DFT results

Hf at the Σ9 (221)[1-10] symmetric tilt grain boundary in bcc Mo, one solute atom per 0.89 nm²; r²SCAN (remark: this method missed its lab check); min E_seg vs. substitutional solute in bulk Mo (E_seg < 0: segregation favored): -1.23 eV
Pd at the Mo/TiN coincidence phase boundary, (110) plane of Mo against the Ti-terminated (111) plane of TiN, one solute atom per 0.98 nm², matched at 14:13 surface cells, rotated by 0.8°, TiN strained by 0.2% and -2.7%; RPBE (remark: not checked against measurements; an idealized interface, with no sites tried inside the TiN); min E_seg vs. substitutional solute in bulk Mo (E_seg < 0: segregation favored): -0.73 eV
Au at the coincidence-site interface formed by joining Mo(110) to Ru(0001), one solute atom per 1.05 nm², matched at 15:16 surface cells, rotated by 24.7°, Ru strained by 3% and 0.9%; RPBE (remark: not checked against measurements; an idealized interface, with no sites tried inside the Ru); min E_seg vs. substitutional solute in bulk Mo (E_seg < 0: segregation favored): -0.69 eV
V at the Mo(110)/α-quartz SiO₂(0001) coincidence interface with O-terminated SiO₂, substituting on the most open Mo site, one solute atom per 1.19 nm², matched at 17:6 surface cells, rotated by 4.7°, SiO2 strained by -0.9% and -4.3%; r²SCAN (remark: not checked against measurements; an idealized interface, with no sites tried inside the SiO2; the partner has distorted); segregation energy relative to a substitutional site in bulk Mo (negative = favorable segregation): 0.21 eV